Simulation summary

Q: What does HSE06 hybrid DFT give for S(Zn) in Mg3ZnS4 (P-43m, #215)?
A: The acceptor level (0/-) above Ev is 2.35 eV, the acceptor level (0/-) below Ec is 1.75 eV, the double acceptor level (-/2-) above Ev is 2.64 eV and the double acceptor level (-/2-) below Ec is 1.46 eV.

Q: What does r²SCAN with HSE06 band edges give for Ni vacancy in La2MgNiO6 (R-3) (remark: further charges may be stable)?
A: The number of unpaired electrons (q = +2) is 4, the number of unpaired electrons (q = +1) is 3, the number of unpaired electrons (q = 0) is 0.00, the number of unpaired electrons (q = -2) is 0.00, the number of unpaired electrons (q = -3) is 1 and the number of unpaired electrons (q = -4) is 0.00.

Task: estimate the r2SCAN meta-GGA result for v(Pd) (q = 0) in Pd21Ge8 (I4_1/a, #88) (at (0.05, 0.34, 0.73), Wyckoff 16f, μ_Pd at the Pd-rich limit).
Answer: unrelaxed formation energy E_f 1.22 eV and change in total magnetization 0.0 μ_B

Q: What does r²SCAN with HSE06 band edges give for Cr(Zr) in orthorhombic-I ZrO2 (defect formation energy minimized over growth conditions)?
A: The E_form (EF at midgap) is 1.05 eV.